Calculated properties

| Formula | System | Method | Remark | Thermodynamic threshold (T = 0 K) [eV] |
|---|---|---|---|---|
| gas-phase dissociative electron attachment e⁻ + BMe2(Me-amd) → BMe(Me-amd) + CH3⁻ | Me-amd: N,N'-dimethylacetamidinato | B2GP-PLYP-D3(BJ)//ωB97X-D3(BJ) | not checked against measurements | 3.42 |
| gas-phase dissociative ionization e⁻ + Sn(dmae)2 → Sn(dmae)⁺ + dmae + 2 e⁻ | dmae: 2-dimethylaminoethoxo | r2SCAN-D4//ωB97X-D3(BJ) | not checked against measurements | 9.14 |
| the gas-phase dissociative electron attachment e⁻ + Cr(CO)4(NMe3) → Cr(CO)3(NMe3)⁻ + CO | - | B2GP-PLYP-D3(BJ)//ωB97X-D3(BJ) | not checked against measurements; the double hybrid and the other functionals disagree; spin-contaminated | 2.24 |
| gas-phase dissociative ionization e⁻ + Ti(MeCp)H3 → Ti(MeCp)H2⁺ (rearranged) + H + 2 e⁻ | - | B2GP-PLYP-D3(BJ)//ωB97X-D3(BJ) | not checked against measurements | 8.73 |
| gas-phase dissociative ionization e⁻ + PdH(hfac) → Pd(hfac)⁺ + H + 2 e⁻ | hfac: hexafluoroacetylacetonato | r2SCAN-D4//ωB97X-D3(BJ) | not checked against measurements | 10.68 |
| gas-phase dissociative ionization e⁻ + InMe2(nBu) → InMe2 + nBu⁺ (rearranged) + 2 e⁻ | - | CCSD(T)//ωB97X-D3(BJ) | not checked against measurements | 9.74 |
| gas-phase dissociative ionization e⁻ + Hf(NMe2)4 → Hf(NMe2)3 + NMe2⁺ (rearranged) + 2 e⁻ | - | r2SCAN-D4//ωB97X-D3(BJ) | not checked against measurements | 9.83 |
| gas-phase ion-pair formation e⁻ + W(CO)5(thf) → W(CO)4(thf)⁻ + CO⁺ + e⁻ | thf: tetrahydrofuran | PBE0-D3(BJ)//ωB97X-D3(BJ) | not checked against measurements | 14.58 |
| gas-phase dissociative electron attachment e⁻ + Ti(NCO)(NMe2)3 → Ti(NCO)(NMe2)2⁻ + NMe2 | - | PBE0-D3(BJ)//ωB97X-D3(BJ) | not checked against measurements | 2.60 |
| the gas-phase dissociative ionization e⁻ + Cr(CO)5(SMe2) → Cr(CO)5 + Me2S⁺ + 2 e⁻ | - | r2SCAN-D4//ωB97X-D3(BJ) | not checked against measurements | 9.87 |
| gas-phase dissociative electron attachment e⁻ + Se(OH)(OtBu) → Se(OH)⁻ + OtBu | - | CCSD(T)//ωB97X-D3(BJ) | not checked against measurements | 0.83 |
| the gas-phase ion-pair formation e⁻ + CrCp(NH2) → Cr(NH2)⁺ + Cp⁻ + e⁻ | - | CCSD(T)//ωB97X-D3(BJ) | not checked against measurements | 8.92 |
| the gas-phase dissociative electron attachment e⁻ + MgCp(NEt2) → MgCp + NEt2⁻ | - | PBE0-D3(BJ)//ωB97X-D3(BJ) | not checked against measurements | 2.25 |
| the gas-phase ion-pair formation e⁻ + Zr(NMe2)3(SMe) → Zr(NMe2)2(SMe)⁺ + NMe2⁻ + e⁻ | - | r2SCAN-D4//ωB97X-D3(BJ) | not checked against measurements | 8.70 |
| gas-phase ion-pair formation e⁻ + PMe2(tBu) → PMe2⁻ + tBu⁺ + e⁻ | - | r2SCAN-D4//ωB97X-D3(BJ) | not checked against measurements | 8.73 |
| gas-phase dissociative ionization e⁻ + Co(MeCp)(chd) → Co(chd) + MeCp⁺ + 2 e⁻ | chd: 1,3-cyclohexadiene | B2GP-PLYP-D3(BJ)//ωB97X-D3(BJ) | not checked against measurements; the double hybrid and the other functionals disagree; a ground state's spin is unsure; spin-contaminated | 13.82 |
| gas-phase dissociative electron attachment e⁻ + TePhCl → TeCl⁻ + Ph | - | CCSD(T)//ωB97X-D3(BJ) | not checked against measurements | 0.40 |
| the gas-phase dissociative electron attachment e⁻ + S(NEt2)2 → S(NEt2) + NEt2⁻ | - | B2GP-PLYP-D3(BJ)//ωB97X-D3(BJ) | not checked against measurements | 1.24 |
| dissociative ionization of isolated SnF(hexamethyldisilazide) by electron impact, forming SnF plus a rearranged hexamethyldisilazide cation and 2 electrons | hmds: bis(trimethylsilyl)amido | B2GP-PLYP-D3(BJ)//ωB97X-D3(BJ) | not checked against measurements | 9.30 |
| the gas-phase dissociative ionization e⁻ + SiCl3(NMe2) → SiCl3 + NMe2⁺ (rearranged) + 2 e⁻ | - | PBE0-D3(BJ)//ωB97X-D3(BJ) | not checked against measurements | 9.83 |
| the gas-phase dissociative electron attachment e⁻ + Hdmamp → CH2NMe2⁻ + (CH3)2COH | parent molecule: 1-dimethylamino-2-methyl-2-propanol | CCSD(T)//ωB97X-D3(BJ) | not checked against measurements | 3.55 |
| the gas-phase dissociative ionization e⁻ + MnCp(CO)(SMe2) → MnCp(SMe2)⁺ + CO + 2 e⁻ | - | ωB97M-V//ωB97X-D3(BJ) | not checked against measurements | 5.81 |
| gas-phase dissociative electron attachment e⁻ + BMe2(CH2SiMe3) → BMe(CH2SiMe3)⁻ + CH3 | - | B2GP-PLYP-D3(BJ)//ωB97X-D3(BJ) | not checked against measurements | 4.30 |
| gas-phase dissociative ionization e⁻ + SnCl3(OMe) → SnCl3⁺ + OCH3 + 2 e⁻ | - | CCSD(T)//ωB97X-D3(BJ) | not checked against measurements | 11.86 |